{"formula": "adsorbed I2 on Si-terminated tetragonal WSi2(112)", "xc": "RPBE//rev-vdW-DF2", "remark": "the same calculation in rev-vdW-DF2 missed its lab check on binding energies; some starts fell apart, so it may be short-lived", "harmonic ΔG_ads at 200 °C, 10 Pa [eV]": 0.39, "harmonic ΔG_ads at 300 °C, 10 Pa [eV]": 0.62, "harmonic ΔG_ads at 400 °C, 10 Pa [eV]": 0.85}
{"formula": "CH3CH2CHCH2 adsorbed at the (011) face of PtSi with Si termination (axis convention b < a < c)", "xc": "rev-vdW-DF2", "remark": "this method missed its lab check on binding energies", "harmonic ΔG_ads at 200 °C, 10 Pa [eV]": -0.43, "harmonic ΔG_ads at 300 °C, 10 Pa [eV]": -0.14, "harmonic ΔG_ads at 400 °C, 10 Pa [eV]": 0.14}
{"formula": "BH2Cl_ads on copper (111)", "xc": "r2SCAN+rVV10//rev-vdW-DF2", "remark": "the same calculation in rev-vdW-DF2 missed its lab check on binding energies", "harmonic ΔG_ads at 200 °C, 10 Pa [eV]": -0.17, "harmonic ΔG_ads at 300 °C, 10 Pa [eV]": 0.08, "harmonic ΔG_ads at 400 °C, 10 Pa [eV]": 0.32}
{"formula": "adsorbed AlBr on Al/Sc-terminated Al3Sc(111)", "xc": "optB88-vdW//rev-vdW-DF2", "remark": "the same calculation in rev-vdW-DF2 missed its lab check on binding energies", "harmonic ΔG_ads at 200 °C, 10 Pa [eV]": -0.78, "harmonic ΔG_ads at 300 °C, 10 Pa [eV]": -0.54, "harmonic ΔG_ads at 400 °C, 10 Pa [eV]": -0.30}